Simulation summary

| compound | system | method | remark | result |
|---|---|---|---|---|
| non-crystalline SiO2 | reaction Si-O + HCl → Si-Cl + H-O of one molecule with one Si-O bond, single typical site: bond length 1.62 Å, Si under attack with 4 O neighbors, departing O with 2 Si neighbors and a bond angle of 142° | PBE0-D3(BJ) on r2SCAN+rVV10 geometries | barely checked against measurements; a learned potential made the glass; probably about 0.2 eV too low, to judge by coupled cluster on molecules | saddle-point energy (isolated molecule + pristine glass taken as zero) 1.73 eV; ΔE‡ relative to the molecule's lowest minimum beside the bond 2.07 eV |
| bare W(110) | reaction SiH2(NEt2)2 → SiH(NEt2)2* + H* (SiH2(NEt2)2 = bis(diethylamino)silane) at a full inhibitor layer of butanethiol (bound by BuSH → C4H9* + S* + ½ H2; 2.7 per nm²), 1.48 nm² cell | r2SCAN+rVV10 | not checked against measurements; the inhibitors move aside, over an unknown barrier; the top may be a constrained point on the way into the layer | transition-state level, with the zero of energy at the separated reactants 0.33 eV; ΔETS, inhibited minus uninhibited surface, each at its best site 4.29 eV |